DFT results

When Li on Zn's site next to N on O's site in InGaZnO4 (P2/m) (with its cations ordered, on the O site with 2 Ga + 2 Zn neighbours at a mean 2.03 Å, net spin 1 μB at charge +3 and 2 μB at charge +2, in a metastable form at charge +3) is calculated with HISS + one-dimensional multiphonon theory with HSE06 coupling (remark: it has rearranged away from the named sites; one charge is never the lowest (negative U); the repulsion is overstated; such values missed their lab check badly, and real capture can be far faster), the direct multiphonon hole capture cross-section at 300 K, charge state +2 is 1e-24 cm². When an O atom (bonded to 2 In and 1 Ga; 3.34 Å from the defect) at interstitial H (charge -1; as H on metal; nearest metals Zn at 1.7 Å, In at 2.0 Å, Ga at 3.0 Å, In at 3.3 Å and Zn at 3.4 Å) in amorphous In-Ga-Zn-O (In:Ga:Zn = 3:2:1) is calculated with r²SCAN (remark: such values missed their lab check; a learned potential made the glass; usually not the lowest form at this charge; includes a lasting rearrangement of the glass), the NQCC C_Q for ¹⁷O is 6.08 MHz and the quadrupolar asymmetry is 0.28. We ran r²SCAN on interstitial O near the interface of amorphous Al2O3 on amorphous In3GaZn2O8 (2.3 Å into the amorphous Al2O3 from interface 1, bonded to 2 O at charge +2, bonded to 1 Al + 1 In + 1 Zn at charge -2) (remark: one site in one model; the defect moves or rebonds away from this site; not converged with the cell's size; its depth differs with its charge; the same calculation in HSE06 missed its lab check) and found that its effective U for charge state +1 is 0.30 eV. We ran r²SCAN on an O atom (bonded to 3 In and 1 Zn; 3.05 Å from the defect) at an O vacancy holding one H (charge -1; as H on metal; the missing O was bonded to 4 In; nearest metals In at 2.0 Å, In at 2.2 Å, In at 2.3 Å, In at 2.6 Å and Zn at 3.5 Å) in amorphous InZnO_x (In/Zn = 2/1) (remark: not checked against measurements; a learned potential made the glass; it may ionize in a larger cell; metals trap two of the electrons, and in HSE06 such forms are almost never as stable as charge +1; without the cell's charged background, about 0.2 eV higher per unit of positive charge; with the core hole its sign may differ) and found that its O 1s binding energy shift in the initial-state approximation, relative to the O mean in the pristine film is -0.26 eV and its change in the atom's initial-state O 1s binding energy on introducing the defect is -0.08 eV. When SiH3SiH2SiH2 adsorbed on Ni/Si-terminated NiSi(111) precovered with 1.9 (EtCp) per nm² (A = 1.54 nm²) is calculated with RPBE//rev-vdW-DF2 (remark: the same calculation in rev-vdW-DF2 missed its lab check on clean surfaces), the reaction energy of formation from gaseous SiH4 and gaseous H2 is 0.09 eV. We ran r2SCAN+rVV10 on the reaction Si-O + H2 → Si-H + H-O of one molecule with one Si-O bond in densified vitreous SiO2 (bare site, one Si–O bond (1.65 Å, Si–O–Si angle 124°) chosen for a low-lying TS, with 4 O around the Si to be attacked and 2 Si around the leaving O) (remark: the glass is a bond-switching model) and found that its Bader charge on the attacked Si atom is 3.25 e and its Bader charge on the leaving O atom is -1.63 e. We ran PBEsol on rescaled r2SCAN geometries on B trapped at a vacancy of C in NbC (Fm-3m) (remark: not checked against measurements) and found that its log10 of the vacancy-to-host-atom ratio at which half of the boron is trapped at 100 °C is -41.2, its log10 of the vacancy-to-host-atom ratio at which half of the boron is trapped at 400 °C is -22.6 and its log10 of the vacancy-to-host-atom ratio at which half of the boron is trapped at 800 °C is -14.0. We ran r2SCAN+rVV10 on the band of the symmetric Hf-O stretch of OH bonded to two Hf (mixed with the bend of OH bonded to two Hf; Hf-O stretch of OH bonded to two Hf; 2 modes per cell) at the reacting site after the step O-H* + HfBr4 → O-HfBr3* + HBr on hydroxylated m-HfO2(-111) surface (OH coverage: 2.3 nm⁻² terminal, 2.3 nm⁻² bridging) (simulation cell of 1.3 nm²) (remark: the product may have lower forms) and found that its average length of the stretching bonds is 2.116 Å and its Cartesian IFC between the bonded atoms in the bond direction is 6.4 eV/Å². When N on Si's site near the interface of SiO2 on Si(001) (2.9 Å into the Si from interface 2, at a site bonded to 4 Si) is calculated with TASK (remark: one site in one model; one charge is only metastable; the same calculation in HSE06 missed its lab check), the +1/0 trap level above the silicon valence band edge is -0.09 eV. When the reaction PH2* → PH* + H* (decomposition of an adsorbed fragment; the group's H moves to a surface C atom that is two bonds from its site) at two neighbouring top atoms (C-PH2 and bare C) on otherwise H-terminated diamond(111) (simulation cell of area 0.88 nm²) is calculated with HSE06-D3(BJ)//r2SCAN+rVV10 with a ωB97M-V cluster correction (remark: not checked against measurements), the ΔE_rxn is -0.88 eV. We ran HSE06 on r2SCAN geometries on an In atom (neighbours O at 2.08, 2.15, 2.22, 2.24 and 2.62 Å; nearest metal In at 3.13 Å; 3.65 Å from the defect) with the most spin in its sphere at an O vacancy (charge +1; the missing O was bonded to 3 In; nearest metals In at 2.2 Å, In at 2.3 Å, In at 2.8 Å, Zn at 3.6 Å and In at 3.7 Å) in amorphous In-Ga-Zn-O (In:Ga:Zn = 10:1:1) (remark: not checked against measurements; a learned potential made the glass; it may ionize in a larger cell; this method's Ga and In couplings were 30 to 70% too small in two measured radicals; the isotropic part lacks core polarization; this form is never the stable one in HSE06) and found that its isotropic part of the ¹¹⁵In hyperfine tensor is 3116 MHz, its weakest principal hyperfine coupling to the indium-115 nucleus is 3054 MHz, its intermediate-magnitude principal value of the ¹¹⁵In hyperfine tensor is 3057 MHz and its principal ¹¹⁵In hyperfine coupling constant of greatest magnitude is 3236 MHz. When an O atom (bonded to 1 In, 1 Ga and 1 Zn; to 1 In, 1 Ga and 2 Zn without the defect; 2.39 Å from the defect) at interstitial H (charge -1; as a hydroxyl; nearest metals Zn at 2.3 Å, Zn at 2.4 Å, Ga at 2.5 Å, Ga at 2.6 Å and Zn at 2.7 Å) in amorphous In-Ga-Zn-O (In:Ga:Zn = 2:3:1) is calculated with r²SCAN (remark: not checked against measurements; a learned potential made the glass; metals trap two of the electrons, and in HSE06 such forms are almost never as stable as charge +1; without the cell's charged background, about 0.2 eV higher per unit of positive charge; with the core hole its sign may differ), the O 1s binding energy shift in the initial-state approximation, relative to the O mean in the pristine film is -0.43 eV and the change in the atom's initial-state O 1s binding energy on introducing the defect is -0.29 eV. When a polar o-phase (Pca21) Hf0.5Zr0.5O2 (001) film with 6 layers of metal ions and vacuum on both sides (polar axis c, Hf and Zr in alternate planes, with 2 × (O added as a peroxide) on each face per 26 Å² cell, faces named by its polarization as cut) is calculated with r2SCAN+rVV10 (remark: not checked against measurements; the film left that phase as it relaxed, and what it became depends on the search), the percentage change from bulk in the separation of cation layers 1 and 2 (labelled from the positively polarised face) is 4.4 %. We ran BEEF-vdW + harmonic transition-state theory on rescaled rev-vdW-DF2 geometries and vibrations on O diffusion toward the bulk at the Ni-terminated (100) face of δ-phase Ni2Si (with b < a < c, the weakest-bound member of an adsorbed layer of O at 9.6 atoms/nm² (5 per cell), the others staying on the surface, from the most stable surface site into the most stable site in the first 2.15 Å beneath the surface) (remark: not checked against measurements; metastable, as a structure with another adatom moved lies lower; magnetic, but relaxed without spin; the highest saddle may be that of a move along the surface; the saddle leads to a state with another adatom moved) and found that its log₁₀(k/s⁻¹) at 200 °C is 5.0, its log₁₀(k/s⁻¹) at 300 °C is 6.5 and its log₁₀(k/s⁻¹) at 400 °C is 7.5. We ran r2SCAN with semicore states on an O atom (bonded to 1 Ga and 2 Zn at 1.79 to 1.99 Å) in amorphous GaZnO_x (Ga/Zn = 1/1) (no defects, quench #4) (remark: such values missed their lab check; a learned potential made the glass; the sign means little, as η is near 1) and found that its NQCC C_Q for ¹⁷O is 5.12 MHz. When Zn diffusion along the Σ7 (321)[-111] symmetric tilt grain boundary in fcc Rh is calculated with r²SCAN (remark: this method missed its lab check), the Em(Zn_Rh–V_Rh) along [-111] is 0.95 eV, the Em(Zn_Rh–V_Rh) along [1-45] is 0.95 eV and the Zn interstitial/interstitialcy migration energy, [-111] direction is 1.61 eV. When S on the Si site (S_Si) in zinc-blende Si0.5Ge0.5 (an ordered alloy, charge +1, spin 1/2, about Td symmetry, nucleus: Ge with 4 Si at 2.39 to 2.40 Å, 3.93 Å from the atom with the most spin, mean of 12 alike) is calculated with PBEsol on HSE06 geometries (remark: the isotropic part lacks core polarization), the isotropic ⁷³Ge hyperfine constant is -1.59 MHz and the anisotropic ⁷³Ge hyperfine coupling constant b (A∥ = a + 2b) is -0.09 MHz. We ran ωB97M-V/SMD//B3LYP-D4 on the Ge–O cleavage reaction GeF3–OSi(OH)3 + HF + H3O⁺ in water (germanium silicate cluster model) (3 additional explicit water molecules, 1 M preassociated etchant, associative pathway) (remark: this method missed its lab check) and found that its ΔG(separated reactants → reactant complex) at 25 °C is 21.2 kJ mol⁻¹, its ΔG of the first intermediate (adduct) vs. separated reactants at 25 °C is -18.3 kJ mol⁻¹, its Gibbs free energy of TS2 (Ge–O bond formation) relative to the separated reactants at 25 °C is -1.7 kJ mol⁻¹, its second-intermediate free energy referenced to the free reactants (adduct, 25 °C) is -27.1 kJ mol⁻¹, its ΔG‡ for H transfer via TS3 measured from the separated reactants at 25 °C is -24.7 kJ mol⁻¹ and its relative free energy ΔG of the adduct INT3 at 25 °C with the separated reactants as reference is -31.6 kJ mol⁻¹. When an O atom (bonded to 2 In and 2 Zn; 3.38 Å from the defect) at an O vacancy (charge 0; the missing O was bonded to 1 In, 1 Ga and 2 Zn; nearest metals Ga at 1.6 Å, Zn at 1.7 Å, In at 2.1 Å, Zn at 2.6 Å and Ga at 3.3 Å) in amorphous In-Ga-Zn-O (In:Ga:Zn = 1:1:4) is calculated with LAK on r2SCAN geometries (remark: such values missed their lab check; a learned potential made the glass), the NQCC C_Q for ¹⁷O is 2.56 MHz. When NH adsorbed on the mixed aluminum/cobalt-terminated (110) face of CoAl already covered with 6.6 AlCl species per square nanometer (A = 0.91 nm²) is calculated with rev-vdW-DF2 (remark: this method missed its lab check on clean surfaces), the reaction energy of formation from gaseous NH3 and gaseous H2 is -0.19 eV and the adsorption energy relative to that on the clean surface (positive = destabilized) is 0.31 eV. We ran LAK on r2SCAN geometries on a Zn atom (bonded to 4 O; 2.66 Å from the defect) at interstitial H (charge -1; as a hydroxyl; nearest metals Zn at 2.6 Å, Zn at 2.7 Å, Ga at 2.7 Å, In at 2.8 Å and Ga at 2.9 Å) in amorphous In-Ga-Zn-O (In:Ga:Zn = 1:3:2) (remark: such values missed their lab check; a learned potential made the glass; metals trap two of the electrons, and in HSE06 such forms are almost never as stable as charge +1) and found that its C_Q(⁶⁷Zn) is 20.1 MHz. We ran DD-PBE0 on HSE06 geometries on a N–Zn defect pair (N_O–Zn_Ga) in β-gallia (charge +2, spin 1, on the Ga site with 4 O at a mean 1.84 Å and the O site with 3 Ga at a mean 1.91 Å, about C1 symmetry, nucleus: N with 1 O at 1.27 Å and 1 Zn at 2.20 Å, part of the defect and with the most spin) (remark: the ground state is unsure) and found that its a_iso(¹⁴N) is 23.6 MHz, its axial part b of the ¹⁴N hyperfine interaction (A∥ = a_iso + 2b) is -19.2 MHz, its ¹⁴N nuclear quadrupole coupling constant is 1.98 MHz and its Voronoi atomic spin population ρ is 1.330 electrons. When the reaction Co(tmeda)Cl* → Co(tmeda)* + Cl* on Co/Si-terminated CoSi2(110) (tmeda: tetramethylethylenediamine) is calculated with RPBE//rev-vdW-DF2 (remark: this method puts whole depositions too far uphill), the reaction energy with each species adsorbed separately is -0.44 eV. We ran r2SCAN ΔSCF on r2SCAN+rVV10 geometries on an Al atom (bonded to 3 N, and to Ir of the surface) of intact adsorbed Al(NMe2)3 on clean Ir(111) surface (coverage 0.98 × 10¹⁴ cm⁻²) (remark: not checked against measurements) and found that its core-level Al 2p3/2 binding-energy shift (relative to Al bonded to 3 N in gaseous Al(NMe2)3, after adding the adsorbate-free surface's work function) is -0.65 eV, its initial-state part of the Al 2p3/2 shift (relative to Al bonded to 3 N in gaseous Al(NMe2)3, after adding the adsorbate-free surface's work function) is 1.77 eV and its final-state (screening) part of the Al 2p3/2 shift (relative to Al bonded to 3 N in gaseous Al(NMe2)3, after adding the adsorbate-free surface's work function) is -2.42 eV. When Ca-Ta co-doped Pbcn HfO2 (3.12 cat.% Ca, 6.25 cat.% Ta) (zero stress, one Hf29Ta2CaO64 special quasirandom structure (SQS)) is calculated with HSE06 on r2SCAN+rVV10 geometries (remark: not checked against measurements), the highest occupied state relative to that of the ferroelectric Pca2_1 phase (anion alignment) is -0.32 eV and the E_CBM − E_CBM(polar Pca21 phase), aligned at the anions is 0.21 eV. When a C atom (bonded to 2 H at 1.09 Å and 2 Si at 1.94 to 1.96 Å; bonded to the added H; 1.3 Å into the amorphous SiO2 from the interface at the Si face (0001) of 4H-SiC) at interstitial H (charge +1; 1.5 Å into the amorphous SiO2 from the interface at the Si face (0001) of 4H-SiC) in a stack of N-incorporated SiO2 on the polar surfaces of 4H-SiC is calculated with r2SCAN ΔSCF on HSE06 geometries (remark: atoms' shifts narrowly missed their lab check; one small model of the interface; includes a wider rearrangement of the stack; atoms move off their sites; includes this model's interface dipole), the C 1s XPS chemical shift from the mean binding energy in the defect-free 4H-SiC interior is 1.02 eV. When vacancy-assisted Fe migration in RuTi (Pm-3m) (on the Ru sublattice, in a pair with one Ru vacancy) is calculated with PBEsol on r2SCAN geometries, the μ(Fe) at the transition state is 0 Bohr magnetons. When the surface reaction BH2N(C(CH3)(NCH3))(CH3)(ads) → BHN(C(CH3)(NCH3))(CH3)(ads) + H(ads) on Cu(111) is calculated with harmonic transition-state theory on rev-vdW-DF2 (remark: this method missed its lab check on barriers), the log10 of the reactive uptake coefficient per gas-surface collision at T = 300 °C is -1.1. When an H atom (neighbours In at 1.75 Å (which has 4 O); nearest O at 2.56 and 2.69 Å) at an O vacancy with one H 2.8 Å away (charge -1; as H on metal; the missing O was bonded to 4 In; the metals nearest to the vacant site are In at 1.8 Å, In at 2.1 Å, In at 2.1 Å, In at 2.6 Å and In at 3.7 Å) in amorphous In2O3 (a-In2O3) is calculated with HSE06 on r2SCAN geometries (remark: such values missed their lab check, which had only other elements; a learned potential made the glass; it may ionize in a larger cell; metals trap two of the electrons, and in HSE06 such forms are almost never as stable as charge +1), the ²H QCC (C_Q) is 0.055 MHz and the quadrupolar asymmetry is 0.10. We ran r2SCAN ΔSCF on a Zn atom (with a share of the trapped electrons; neighbours O at 1.94, 1.95 and 2.20 Å; nearest metal In at 2.61 Å; 4.12 Å from the defect) at interstitial H (charge -1; as a hydroxyl; nearest metals Ga at 2.4 Å, In at 2.5 Å, Ga at 2.7 Å, Zn at 2.7 Å and In at 2.7 Å) in amorphous In-Ga-Zn-O (In:Ga:Zn = 2:1:1) (remark: not checked against measurements; a learned potential made the glass; metals trap two of the electrons, and in HSE06 such forms are almost never as stable as charge +1; includes a lasting rearrangement of the glass; without the cell's charged background, about 0.2 eV higher per unit of positive charge) and found that its ΔBE(Zn 2p) relative to the Zn mean in the defect-free film is 0.13 eV. We ran spin-polarized r2SCAN+rVV10 on geometries relaxed without spin on a short-circuited Ru(0001)/Hf0.5Zr0.5O2(111)/Ru(0001) capacitor with a polar Pca2_1 film (6 cation planes thick, ordered alloy, hcp Ru strained to fit the film, abrupt single-domain model, polarization counted from cubic fluorite, with V in place of all the outermost cations and 1/2 O added for each outermost cation at its top interface) (remark: not checked against measurements) and found that its energy asymmetry between the polar states, E(Pup) − E(P_down) is -0.52 J/m2. We ran RPBE//rev-vdW-DF2 on the reaction SiHCl3* → SiHCl2* + Cl* on Si-terminated tetragonal MoSi2(112) precovered with 8.1 Cl per nm² (1.24 nm² cell) (remark: the layer has a lower arrangement that the search missed; the surface itself rearranges; the layer rearranges into a higher form than its reference, and a lower one may exist; may include a further rebuilding of the surface; it binds differently on the clean surface) and found that its ΔΔE_TS (covered − clean, each vs. gas phase) is 2.97 eV.